{"formula": "Ti3AlC", "sg": "Pm-3m", "case": "+1.5% [110] uniaxial strain", "xc": "HSEsol", "lowest optical-branch frequency at the BZ center (negative for an imaginary mode) [cm-1]": 217.0}
{"formula": "TaW2MoP4", "sg": "Amm2", "xc": "PBEsol", "theoretical E_gap [eV]": 0.0}